| Formula | Symmetry | Functional | Remark | Energy of mixing from InS and AlS in the Pnnm structure [meV/atom] |
|---|---|---|---|---|
| Al1 In1 S2 | Pmn2<sub>1</sub> | GGA-PBEsol | doubtful: the cell and its end members may not have kept one structure | -15.34 |